Computed values

[HSE06 on r2SCAN geometries] Ti-doped GaN (P63mc, 6.25% of Ga sites substituted, 2.7×10²¹ cm⁻³), periodic array of neutral dopants, at the undoped r2SCAN lattice, site symmetry m, no spin-orbit coupling (remark: not checked against measurements; another form is close in energy, and other methods may prefer it): dopant scattering potential for electrons (rms matrix element times cell volume, between states 0.61 Å⁻¹ apart and 1.21 eV from the band edge) = 29 eV Å³
[TASK on r2SCAN+rVV10 geometries] MoS2 (2H polytype, P63/mmc) containing 7.7×10²⁰ O atoms per cm³ on 2.08% of its S lattice sites, bulk layered crystal, periodic array of neutral dopants, at the undoped r2SCAN+rVV10 lattice, no spin-orbit coupling (remark: not checked against measurements): dopant scattering potential for electrons (rms matrix element times cell volume, between states 1.32 Å⁻¹ apart and 0.00 eV from the band edge) = 39 eV Å³
[LAK on r2SCAN geometries] AlAs (F-43m) with O on 1.56% of the As sites (3.4×10²⁰ cm⁻³), periodic array of neutral dopants, at the undoped r2SCAN lattice, site symmetry 3m, no spin-orbit coupling (remark: not checked against measurements): dopant scattering potential for electrons (rms matrix element times cell volume, between states 1.11 Å⁻¹ apart and 0.00 eV from the band edge) = 86 eV Å³
[HSE06 on r2SCAN geometries] InP (F-43m) with Sc on 6.25% of the In sites (1.2×10²¹ cm⁻³), periodic array of neutral dopants, at the undoped r2SCAN+rVV10 lattice, no spin-orbit coupling (remark: not checked against measurements): dopant scattering potential for electrons (rms matrix element times cell volume, between states 1.07 Å⁻¹ apart and 0.81 eV from the band edge) = 80 eV Å³
[TASK on r2SCAN geometries] ZnTe:Cl (F-43m, [Cl] = 1.1×10²¹ cm⁻³, 6.25% of the Te sublattice), periodic array of neutral dopants, at the undoped r2SCAN+rVV10 lattice, no spin-orbit coupling (remark: not checked against measurements): dopant scattering potential for electrons (rms matrix element times cell volume, between states 1.03 Å⁻¹ apart and 0.39 eV from the band edge) = 100 eV Å³
[TASK on r2SCAN geometries] GaAs:Al (F-43m, N_Al = 3.4×10²⁰ cm⁻³, 1.56% of Ga sites), periodic array of neutral dopants, at the undoped r2SCAN lattice, no spin-orbit coupling (remark: not checked against measurements): dopant scattering potential for electrons (rms matrix element times cell volume, between states 0.96 Å⁻¹ apart and 0.43 eV from the band edge) = 33 eV Å³
[TASK on r2SCAN geometries] Pb-doped SiGe (F-43m, 3.7×10²⁰ cm⁻³, 1.56% of Ge sites substituted), periodically doped ordered alloy, neutral impurities, r2SCAN cell parameters from before doping, excluding SOC (remark: not checked against measurements): dopant scattering potential for electrons (rms matrix element times cell volume, between states 0.57 Å⁻¹ apart and 0.04 eV from the band edge) = 2 eV Å³
[r2SCAN] P-4m2 phase of Si3Ge with tin substituted for 0.521% of its silicon atoms (1.9×10²⁰ dopants per cm³), ordered alloy, periodic array of neutral dopants, site beside 2 Si and 2 Ge, at the undoped r2SCAN lattice, site symmetry mm2, no spin-orbit coupling (remark: not checked against measurements; another form is close in energy, and other methods may prefer it): dopant scattering potential for electrons (rms matrix element times cell volume, between states 0.40 Å⁻¹ apart and 0.20 eV from the band edge) = 11 eV Å³
[r2SCAN] rutile GeO2 (P42/mnm) doped with Mo on 2.08% of the Ge sites (7.5×10²⁰ cm⁻³), periodic array of neutral dopants, at the undoped r2SCAN lattice, no spin-orbit coupling (remark: not checked against measurements): dopant scattering potential for electrons (rms matrix element times cell volume, between states 0.62 Å⁻¹ apart and 1.07 eV from the band edge) = 38 eV Å³
[LAK on r2SCAN geometries] BP:Sn (F-43m, [Sn] = 2.7×10²¹ cm⁻³, 6.25% of the B sublattice), periodic array of neutral dopants, at the undoped r2SCAN lattice, no spin-orbit coupling (remark: not checked against measurements): dopant scattering potential for electrons (rms matrix element times cell volume, between states 1.39 Å⁻¹ apart and 0.10 eV from the band edge) = 99 eV Å³
[TASK on r2SCAN geometries] ZnSe (F-43m) with Cl on 3.12% of the Se sites (6.9×10²⁰ cm⁻³), periodic array of neutral dopants, at the undoped r2SCAN lattice, no spin-orbit coupling (remark: not checked against measurements): dopant scattering potential for electrons (rms matrix element times cell volume, between states 0.55 Å⁻¹ apart and 1.38 eV from the band edge) = 14 eV Å³
[TASK on r2SCAN geometries] rutile GeO2 (P42/mnm) doped with F on 1.04% of the O sites (7.5×10²⁰ cm⁻³), periodic array of neutral dopants, at the undoped r2SCAN lattice, no spin-orbit coupling (remark: not checked against measurements): dopant scattering potential for electrons (rms matrix element times cell volume, between states 0.62 Å⁻¹ apart and 1.07 eV from the band edge) = 68 eV Å³
[r2SCAN] As-doped ZnO (P63mc, 6.25% of Zn sites substituted, 2.6×10²¹ cm⁻³), periodic array of neutral dopants, at the undoped r2SCAN lattice, site symmetry m, no spin-orbit coupling (remark: not checked against measurements): dopant scattering potential for electrons (rms matrix element times cell volume, between states 0.60 Å⁻¹ apart and 1.05 eV from the band edge) = 150 eV Å³
[TASK on r2SCAN geometries] hexagonal wurtzite CdSe (P6₃mc) containing 2.4×10²⁰ Al per cm³ on Cd sites, 1.39% of them, periodic array of neutral dopants, at the undoped r2SCAN+rVV10 lattice, no spin-orbit coupling (remark: not checked against measurements): dopant scattering potential for electrons (rms matrix element times cell volume, between states 0.30 Å⁻¹ apart and 0.56 eV from the band edge) = 140 eV Å³
[r2SCAN] crystalline InGaZnO4 (R3m) containing 4.9×10²⁰ cm⁻³ of substitutional Zr on 4% of the Zn positions, crystal with Ga and Zn in separate layers, periodic array of neutral dopants, at the undoped r2SCAN lattice, no spin-orbit coupling (remark: not checked against measurements): dopant scattering potential for electrons (rms matrix element times cell volume, between states 0.50 Å⁻¹ apart and 0.80 eV from the band edge) = 52 eV Å³
[TASK on r2SCAN geometries] GaAs:Al (F-43m, N_Al = 6.9×10²⁰ cm⁻³, 3.12% of Ga sites), periodic array of neutral dopants, at the undoped r2SCAN lattice, no spin-orbit coupling (remark: not checked against measurements): dopant scattering potential for electrons (rms matrix element times cell volume, between states 0.96 Å⁻¹ apart and 0.42 eV from the band edge) = 37 eV Å³